{"formula": "polar orthorhombic (Pca21) ZrO2 with Lu on 12.5% of the cation sites and Ta on 12.5% of the cation sites", "case": "stress-free, one quasi-random Zr24Lu4Ta4O64 cell, single domain, axis 1 the long one and 3 along the polarization as counted from fluorite", "xc": "HSE06", "remark": "not checked against measurements", "elastic stiffness coefficient c11 (Voigt notation) [GPa]": 312, "elastic stiffness coefficient c22 (Voigt notation) [GPa]": 386, "elastic stiffness coefficient c33 (Voigt notation) [GPa]": 378, "elastic stiffness coefficient c23 (Voigt notation) [GPa]": 123, "elastic stiffness coefficient c13 (Voigt notation) [GPa]": 86, "elastic stiffness coefficient c12 (Voigt notation) [GPa]": 118}
{"formula": "bare Ru(0001)", "case": "reaction [C11H19O2]* + Ru(EtCp)2 → EtCp* + [C11H19O2]Ru(EtCp)* (Ru(EtCp)2 = bis(ethylcyclopentadienyl)ruthenium) at a full inhibitor layer of 2,2,6,6-tetramethyl-3,5-heptanedione (enol) (bound by Hthd → C11H19O2* + ½ H2; 1.9 per nm²), 1.57 nm² cell, gas at 10 Pa", "xc": "transition-state theory on optB88-vdW//r2SCAN+rVV10", "remark": "not checked against measurements; from a constrained structure, not a true saddle; the final products' energy is unknown; with estimated vibrations", "lg(r_net / s⁻¹) per site, competing pathways excluded, T = 150 °C": -67.2, "lg(r_net / s⁻¹) per site, competing pathways excluded, T = 250 °C": -54.7, "lg(r_net / s⁻¹) per site, competing pathways excluded, T = 350 °C": -46.1}
{"formula": "tin-doped tetragonal-phase HfO2 (P42/nmc), doping level 12.5% of cation sites", "case": "no applied stress, one SQS realization with cell contents Hf28Sn4O64", "xc": "PBEsol", "remark": "not checked against measurements; the tetragonal cell is distorted, and is tetragonal only on average", "computed bandgap energy (counting any defect levels) [eV]": 3.7}
{"formula": "Si(001)-2×1 with adsorbed H on all spectator sites", "case": "band of the antisymmetric Ge-H stretch of GeH3 bonded to Ge (2 modes per cell) at the reacting site after the step GeH4(g) → GeH3* + H* (at the two atoms of one dimer (bare Ge and bare Ge)), cell area 2.4 nm²", "xc": "PBEsol", "remark": "the product may have lower forms", "mean bond length ⟨r⟩ of the stretching bonds [angstrom]": 1.536}
{"formula": "gaseous GeH(NH2)3", "case": "name: triaminogermane", "xc": "binary-encounter-Bethe (BEB) theory on Hartree-Fock orbitals with an ωB97M-V threshold", "remark": "not checked against measurements", "σ_ion (total, electron impact, 10 eV) [Å²]": 0.0935, "σ_ion (total, electron impact, 12 eV) [Å²]": 0.501, "σ_ion (total, electron impact, 15 eV) [Å²]": 1.59, "σ_ion (total, electron impact, 20 eV) [Å²]": 3.87, "σ_ion (total, electron impact, 30 eV) [Å²]": 7.40, "σ_ion (total, electron impact, 50 eV) [Å²]": 10.4}
{"formula": "substitutional Si on Sc sites at the Al3Sc(111)/TiN(111) interface (Ti-terminated TiN)", "case": "substitutional solute on the Sc sublattice at 1.3 Å from the interfacial plane, 0.87 nm² per solute, 1:4 supercell matching, rotation 0°, in-plane strain in TiN of -3.4% and -3.4%", "xc": "r2SCAN", "remark": "not checked against measurements; an idealized interface, with no sites tried inside the TiN", "segregation energy from substitutional solution in the Al3Sc bulk (negative when the solute is bound) [eV]": -1.90}
{"formula": "β-Si3N4", "sg": "P63/m", "case": "Hf on Si's site", "xc": "DD-RSH-CAM", "remark": "this charge state isn't settled", "nearest-neighbor Hf-N distance (charge state -2) [angstrom]": 2.00, "off-center distance of the Hf dopant, charge state -2 [angstrom]": 0.31, "nearest-neighbor Hf-N distance (charge state -4) [angstrom]": 1.92, "off-center distance of the Hf dopant, charge state -4 [angstrom]": 0.58}
{"formula": "low-density a-InGaZnO4 model with ρ = 5.24 g·cm⁻³", "case": "O atom (bonded to 1 In and 3 Zn; 3.96 Å from the defect) at interstitial H (charge -1; as H on metal; nearest metals In at 1.8 Å, In at 1.9 Å, Zn at 2.6 Å, Ga at 2.8 Å and In at 3.4 Å)", "xc": "HSE06 on r2SCAN geometries", "remark": "such values missed their lab check; a learned potential made the glass; usually not the lowest form at this charge; includes a lasting rearrangement of the glass", "electric quadrupole coupling constant C_Q of the O-17 nucleus [MHz]": 2.06}
{"formula": "bare Cu(111)", "case": "inhibitor layer of 1,2-ethanedithiol (bound by ethanedithiol → C2H5S2* + ½ H2), 1.48 nm² cell", "xc": "rev-vdW-DF2//r2SCAN+rVV10", "remark": "r2SCAN+rVV10 missed its lab check on layers' densities and losses", "reaction energy per added molecule from 0 to 0.7 per nm² [eV]": -1.48, "reaction energy per added molecule from 0.7 to 1.3 per nm² [eV]": -1.45, "reaction energy per added molecule from 1.3 to 2 per nm² [eV]": -1.44, "reaction energy per added molecule from 2 to 2.7 per nm² [eV]": -1.42, "reaction energy per added molecule from 2.7 to 3.4 per nm² [eV]": -1.32, "reaction energy per added molecule from 3.4 to 4 per nm² [eV]": -0.99}
{"formula": "the 180° domain wall on (10-10) in wurtzite Al0.667Lu0.333N", "case": "the zigzag inversion boundary IDB*, one random arrangement of 216 sites", "xc": "r2SCAN+rVV10", "cell length a (monodomain) [angstrom]": 3.316, "c_single-domain [angstrom]": 5.093}
{"formula": "polar orthorhombic (Pca21) Hf0.5Zr0.5O2 with La on 12.5% of the cation sites and compensating vacancies on 3.12% of the O sites", "case": "(111)-oriented film at +2% biaxial strain, single Hf14Zr14La4O62 special quasirandom structure", "xc": "LDA", "remark": "not checked against measurements; the polar phase is strongly distorted; linear only in small fields", "⟨ε^S⟩, static relative permittivity": 28.2, "ε⊥ (static, normal to the film plane, fixed strain)": 26.2, "εaa(0) at fixed strain, a being the long axis": 24.7, "ε22^S (static)": 29.2, "static dielectric constant along the polar c axis at fixed strain": 30.8}
{"formula": "amorphous InGaZnO_x (In/Ga/Zn molar ratio 1/1/2)", "case": "O atom (bonded to 1 In and 3 Zn; 3.41 Å from the defect) at an O vacancy (charge 0; the missing O was bonded to 1 In, 1 Ga and 2 Zn; nearest metals In at 1.5 Å, Zn at 2.2 Å, Zn at 2.3 Å, Ga at 2.7 Å and Zn at 3.5 Å)", "xc": "r2SCAN", "remark": "such values missed their lab check; a learned potential made the glass", "electric quadrupole coupling constant C_Q of the O-17 nucleus [MHz]": -3.67, "EFG tensor asymmetry": 0.73}